{"compound": "a 6-atom Ta cluster on Cu(111)", "system": "lowest flat-lying form", "method": "r²SCAN+rVV10", "shortest intracluster Ta–Ta distance [Å]": 2.48, "nearest-neighbor distance to a surface Cu atom [Å]": 2.46, "Σq_Bader over the cluster atoms [e]": 2.06, "net spin magnetisation of the cluster by Hirshfeld partitioning [Bohr magnetons]": 0.8, "adhesion energy from a single-point free-cluster reference at the supported geometry (positive if bound) [eV]": 15.54}
{"compound": "cluster of 5 Ta atoms on the clean Ti termination of TiN(111)", "system": "most stable flat-lying geometry", "method": "PBEsol", "remark": "includes a change of the slab's own moment; the slab's magnetism may be an artefact", "shortest intracluster Ta–Ta distance [Å]": 2.54, "nearest-neighbor distance to a surface Ti atom [Å]": 2.50, "Σq_Bader over the cluster atoms [e]": -2.29, "net spin magnetisation of the cluster by Hirshfeld partitioning [Bohr magnetons]": 0.0, "adhesion energy from a single-point free-cluster reference at the supported geometry (positive if bound) [eV]": 18.30}
{"compound": "2-atom Ta nanocluster on the hydroxylated α-Al2O3(0001) surface carrying 15.3 bridging OH per nm²", "system": "most favorable stacked or standing-up configuration", "method": "r²SCAN+rVV10", "shortest intracluster Ta–Ta distance [Å]": 2.26, "nearest-neighbor distance to a surface H atom [Å]": 2.10, "Σq_Bader over the cluster atoms [e]": 0.27, "net spin magnetisation of the cluster by Hirshfeld partitioning [Bohr magnetons]": 0.2, "adhesion energy from a single-point free-cluster reference at the supported geometry (positive if bound) [eV]": 2.25}